Computed values

| Formula | Functional | Remark | Decimal logarithm of the compensation charge density in cm⁻³ |
|---|---|---|---|
| WS2 doped to 10^20.4 cm⁻³ with niobium and grown at 700 °C with the anion chemical potential a fraction 0.7 of the way from the anion-poor to the anion-rich limit | VASP (PBEsol) | an upper limit | 12 |
| 700 °C-grown Ge with 10^15.4/cm³ Ga doping | VASP (PBEsol with hybrid band edges) | an upper limit | 12 |